Computed values

1. InAl3P4 [P-43m], Ni on In's site, an ordered alloy: r2SCAN with HSE06 band edges (remark: less sure for a partly filled d or f shell; a charge may not be stable; the host's gap may be too narrow; this method missed its lab check) transition level above valence band (-1/-2) 2.17 eV, transition level below conduction band (-1/-2) 0.24 eV
2. monoclinic HfO2, vacancy–Ca complex (Va_O–Ca_Hf), oxygen site having 3 hafnium neighbours, mean distance 2.08 Å, excess of spin-up over spin-down worth 0 μB at charge +2 and 1 μB at charge +1, charge +2 relaxed to a metastable form: DD-r2SCAN (remark: may be a broken-symmetry spin state; one charge is never the lowest (negative U); the host itself traps this carrier about as well) transition level above valence band (+2/+1) 0.74 eV, transition level below conduction band (+2/+1) 5.84 eV
3. ordered Hf0.5Zr0.5O2 [Pc], vacancy–Sc complex (Va_O–Sc_Hf), O site, 2 Hf + 1 Zr neighbours at a mean 2.11 Å, net moment 0 μB at charge +1 and 1 μB at charge 0: HISS (remark: this method missed its lab check) transition level above valence band (+1/0) 4.72 eV, transition level below conduction band (+1/0) 1.77 eV
4. β-Si3N4 [P63/m], Ti on Si's site next to a vacancy of N, on the N site with 3 Si neighbours at a mean 1.73 Å, net spin 0 μB at charge +3 and 1 μB at charge +2, in a metastable form at charge +3: HSE06 (remark: one charge is never the lowest (negative U)) transition level above valence band (+3/+2) 0.36 eV, transition level below conduction band (+3/+2) 5.41 eV
5. Re interstitial inside the layer of free-standing monolayer 2H-WSe2: rev-vdW-DF2 (remark: the same atoms are lower as another defect; its charges may be different centres; such values missed their lab check) transition level above valence band (0/-1) 0.92 eV, transition level below conduction band (0/-1) 0.68 eV, transition level relative to the vacuum level (0/-1) -4.39 eV
6. α-Al2O3, Nb incorporated on the Al sublattice, net magnetization 2 μB (q = 0), 3 μB (q = -1): HISS (remark: this method missed its lab check) transition level above valence band (0/-1) 6.85 eV, transition level below conduction band (0/-1) 2.60 eV
7. 4H-SiC, vacancy–F complex (Va_C–F_C), hexagonal and quasi-cubic C sites, net spin 1 μB at charge +2 and 0 μB at charge +1, metastable configuration at charge +2: HSE06 (remark: it has rearranged away from the named sites) transition level above valence band (+2/+1) 0.70 eV, transition level below conduction band (+2/+1) 2.44 eV